DFT results

clean α-Al2O3(0001) surface, Si atom (in C3H9Si; bonded to 3 C, and to O of the surface) of the adsorbed product of the step SiMe3(NMe2) → SiMe3* + NMe2*, coverage 0.73 per nm²; r2SCAN on r2SCAN+rVV10 geometries (remark: the product may have lower forms); net Bader charge of the silicon atom in the ground state: 2.86 e; Bader charge of Si with the core hole (hole charge included): 2.05 e; number of electrons gained by the adsorbate on core-hole formation from Bader analysis, which overestimates the charge transfer: 0.24
aqueous-phase Si–Cl hydrolysis of SiCl2(OH)-Cl by H2O, 3 further explicit waters, in pure water, associative path; DLPNO-CCSD(T)/CBS//B3LYP-D4 plus ωB97M-V/SMD solvation (remark: this method missed its lab check); free energy of the pre-reaction complex with respect to the isolated reactants at 25 °C: 11.2 kJ/mol; activation free energy from the separated reactants to the first transition state (Si–O bond formation) at 25 °C: 39.2 kJ/mol; G_rel of the 1st intermediate (adduct, T = 25 °C, referenced to separated reactants): 23.8 kJ/mol; relative Gibbs energy of the adduct INT2 (25 °C, separated reactants as zero): 13.9 kJ/mol; relative Gibbs energy of TS3 (Si-Cl scission, 25 °C, separated reactants = 0): 15.6 kJ/mol; product-complex free energy at 25 °C, referenced to the free reactants: -24.5 kJ/mol
SnO2 in its anatase form, stress-free, space group I41/amd, the ideal anatase cell's axes a ≤ b; PBEsol (remark: the same calculation in r2SCAN+rVV10 missed its lab check); soft-mode frequency along the a axis: 242 1/cm; soft-mode frequency ω_s in the b direction: 242 1/cm; soft phonon frequency for polarization along c: 435 1/cm; soft-mode fraction of the ionic dielectric tensor component ε_ion,aa: 0.60; relative weight of the soft mode in the phonon part of the permittivity (E ∥ b): 0.60; soft-mode fraction of the ionic dielectric constant along c: 1
second transition state in the aqueous cleavage of the Si-C bond of Si(OSiH3)3-CH3 (a cluster model of a low-k organosilicate) by F⁻, 3 further explicit waters, etchant at 1 mol/L, associative path; at this point: Si-O forms, Si-C breaks and H transfer; ωB97M-V/SMD//B3LYP-D4; Wiberg bond index of the Si–C bond to the leaving group: 0.35; IAO partial charge of the central Si: 1.82 e; q_IAO(leaving C): -0.91 e; Wiberg bond order (WBO) of the forming silicon–oxygen bond: 0.40
Si-Si bond cleavage in Si(OH)F2-SiH3 (a cluster model of silicon) by F⁻ in aqueous solution, 3 further explicit waters, etchant at 1 mol/L, an alternative to the lowest path found, associative path; r2SCAN-D4/SMD//B3LYP-D4 (remark: this method missed its lab check); Gibbs free energy barrier at 25 °C (largest rise from the reactants or any preceding minimum): 71.1 kJ/mol
interstitial O in amorphous In-Ga-Zn-O with an In:Ga:Zn atomic ratio of 4:1:1, at a site where it rests at charge 0 as a peroxide ion, with O bonded to Ga at 1.89 Å, In at 2.26 Å, and O bonded to Zn at 1.98 Å, In at 2.21 Å, Ga at 2.21 Å; HSE06 (relaxed in HSE06) (remark: a learned potential made the glass; not checked against measurements, and a related check on crystals missed; the RPA puts such levels lower in energy; one site in one model; includes a lasting rearrangement of the glass); E_c − ε(2−/0): 1.08 eV
the gas-phase ion-pair formation e⁻ + SnH2(NMe2) → SnH(NMe2)⁺ + H⁻ + e⁻; B2GP-PLYP-D3(BJ)//ωB97X-D3(BJ) (remark: not checked against measurements); minimum energy thermochemically required for the reaction at 0 K: 8.61 eV
wurtzite AlN with Mg on 16.7% of the cation sites and Si on 16.7% of the cation sites, (0001) film at +1% biaxial strain, one quasi-random Al32Mg8Si8N48 cell, single domain; r2SCAN (remark: not checked against measurements); e33: 1.59 C m⁻²; e31: -0.50 C m⁻²; e15: -0.22 C m⁻²; e31,f piezoelectric coefficient of a substrate-clamped film: -1.00 C m⁻²
bare molybdenum(110), trimethylgallium adsorbed on a full inhibitor layer of (dimethylamino)trimethylsilane (bound by SiMe3(NMe2) → SiC5H14N* + ½ H2; 2.0 per nm²), less one molecule per cell,, 1.54 nm² cell; rev-vdW-DF2//r2SCAN+rVV10 (remark: not checked against measurements); adsorption energy of the intact molecule, negative when bound: -1.66 eV
Si–N bond-breaking reaction between OH⁻ and a cluster mimicking silicon nitride (Si(NH2)2(OH)-NHSiH3) under aqueous conditions, no further explicit waters, etchant at 1 mol/L, associative path; LC-ωPBE-D3(BJ)/SMD//B3LYP-D4 (remark: this method missed its lab check; with so few waters the separated reactants lie too high, so the etchant seems too reactive); free energy of the pre-reaction complex with respect to the isolated reactants at 25 °C: -26.1 kJ/mol; Gibbs energy of activation for TS1 measured from the separated reactants (Si-O formation and H transfer, 25 °C): 38.5 kJ/mol; ΔG(separated reactants → intermediate adduct) at 25 °C: -4.1 kJ/mol; Gibbs free energy of TS2 (Si–N bond cleavage with H transfer) relative to the separated reactants at 25 °C: 51.5 kJ/mol; product-complex free energy at 25 °C, referenced to the free reactants: -36.8 kJ/mol
an intermediate of the gas-phase ligand exchange RhCl(CO)2 + BH3 → RhH(CO)2 + BH2Cl, singlet, with both the old and the new bonds; ωB97X-D3(BJ); separation of the boron and chlorine atoms between which the reaction forms a bond: 1.91 Å; Mayer bond order of the B–Cl bond formed in the reaction: 0.82
low quartz (SiO2), B(Si)-H(i) complex, charge -1, spin 1/2, about C1 symmetry, nucleus: O with 2 Si at 1.60 to 1.61 Å, 2.38 Å from the atom with the most spin; r2SCAN on HSE06 geometries (remark: this charge is never the stable one); ¹⁷O nuclear quadrupole coupling e²Qq/h: -5.36 MHz; Voronoi spin population of the atom: 0.022 electrons
initially clean Ru(0001) after adsorption of 7.9 H atoms per nm², reaction H(g) → H(surface), 0.76 nm² cell; RPBE//r2SCAN+rVV10 (remark: r2SCAN+rVV10 missed its lab check); avg. reaction energy, zero to current coverage: -2.72 eV
oxygen monovacancy in a TiN(111)/Hf0.5Zr0.5O2 (orthorhombic)/TiN(111) trilayer containing 5.6 surplus O atoms per nm², 4.0 Å from the electrode's outer plane at interface 2, in the orthorhombic Hf0.5Zr0.5O2, at a site bonded to 2 Hf + 2 Zr, 6.3×10¹³ per cm²; LAK (remark: one site in one model; not checked against measurements); defect formation energy for electrons exchanged with the electrode Fermi level, with respect to O2 molecules: 6.40 eV; O scavenging energy with the electrode interior taking up this site's O interstitially (negative = energy gain): 7.87 eV; energy cost of moving oxygen from this site into an existing nitrogen vacancy in the electrode (negative when favourable): 1.56 eV; energy to move O from this site to the nearer interface (negative if favorable): 2.67 eV
SiGe:Bi (F-43m, N_Bi = 7.3×10²⁰ cm⁻³, 3.12% of Ge sites), ordered alloy, periodic array of neutral dopants, at the undoped r2SCAN lattice; r2SCAN (remark: not checked against measurements); mean linear strain ε_lin if the fixed-cell constraint were released: 0.323 %; lattice strain Δa/a_0 normalised by the number of dopant atoms per unit volume: 4.41 Å³; calculated bandgap shift caused solely by the dopants' lattice strain: 0.015 eV
added chlorine atom in amorphous TaN, mean over cells, no tunneling; PBEsol + harmonic transition-state theory on rescaled r2SCAN geometries and vibrations (remark: not checked against measurements; an unconverged hop may be higher; a most stable site has a host atom moved to another place, and a lower one may have been missed; the glass itself settled at a site, which makes this unsure; the glass itself settled at a saddle, which makes this unsure; mostly host atoms move at a saddle, so the prefactor is poor; leaves out a cell with no converged saddle; for H in metallic glasses such barriers are mostly above the measured ones; a learned potential made the glass; may be off by several orders of magnitude); log₁₀[D(25 °C)/(m²/s)]: -83.0; log₁₀[D(100 °C)/(m²/s)]: -67.7; log₁₀[D(400 °C)/(m²/s)]: -40.6
HfNi4As2 (P42/mnm), r2SCAN structure; HSE06 + Boltzmann transport with a constant mean free path (remark: the same calculation in r2SCAN missed its lab check); apparent carrier density 1/(e·abs(⟨R_H⟩)) at 295 K: 5.54 ×10²² cm⁻³; Hall-effect mobility at 295 K per nm of carrier mean free path: 0.931 cm2/V·s
P42/nmc-phase ZrO2 whose cation sites are 6.25% Y and whose O sites are 1.56% vacant, the vacancies compensating the dopant, clamped to the polar phase's (111) plane at -2% biaxial strain, in its own lowest orientation, one quasi-random Zr30Y2O63 cell; LDA (remark: not checked against measurements); calculated band-gap energy (counting any defect levels): 3.90 eV
C (Fd-3m), point defect Mg(i), with the pure elements as reservoirs; r2SCAN with HSE06 band edges (remark: a lower state may be missing; not checked against measurements); midgap formation energy: 17.58 eV; stable charge state q at midgap E_F: 1 e
gaseous TaFCl3⁻, singlet, anion of: trichlorofluorotantalum; ωB97X-D3(BJ); ZPVE: 0.136 eV; ω_min (harmonic): 32 1/cm; maximum harmonic vibrational wavenumber: 614 1/cm
Al/Rh-terminated RhAl(110) with one Rh atom 0.2 Å below the surface replaced by As, As relaxes off the site; r2SCAN+rVV10 on rescaled rev-vdW-DF2 geometries (remark: the same calculation in rev-vdW-DF2 missed its lab check on pure metals); E_form(As_Rh) with respect to AsH3(g) − 3/2 H2(g) and solid Rh: 0.79 eV; impurity segregation energy, E(this site) − E(same site type 4.3 Å deep): -2.84 eV
gas-phase dissociation AlCl3(PH3)⁻ → AlCl2(PH3)⁻ (as loosely held pieces) + Cl; ωB97M-V//ωB97X-D3(BJ) (remark: not checked against measurements); dissociation energy at 0 K: 3.82 eV
otherwise H-covered Si(110), band of the torsion of SiH bonded to Si (mixed with the bend of H bonded to two Si; one mode per cell) at the reacting site after the step SiH3* → SiH* + H2(g) (at two bonded surface atoms (Si-SiH3 and Si-H)), 1.3 nm² cell; PBEsol (remark: the product may have lower forms); harmonic normal-mode frequency: 476 1/cm
In-doped polar orthorhombic HfO2 (Pca2₁) with In on 6.25% of cation sites and charge-compensating vacancies on 1.56% of O sites, (001) film at -2% biaxial strain, one quasi-random Hf30In2O63 cell, single domain, axis 1 the long one and 3 along the polarization as counted from fluorite; r2SCAN+rVV10 (remark: not checked against measurements); stiffness coefficient C11: 459 GPa; stiffness coefficient C22: 416 GPa; stiffness coefficient C33: 439 GPa; stiffness coefficient C23: 157 GPa; stiffness coefficient C13: 147 GPa; stiffness coefficient C12: 204 GPa